anti-CdI2-type Ti₂O by PBEsol+DMFT → largest lasting moment of a d shell in the paramagnet 0.061 μB, largest instantaneous moment of a d shell 1.575 μB, mass enhancement of the quasiparticles 1.220
YRu₂In₂C (space group No. 123) by PBEsol+DMFT → largest lasting moment of a d shell in the paramagnet 0.074 μB, largest instantaneous moment of a d shell 1.493 μB, mass enhancement of the quasiparticles 1.075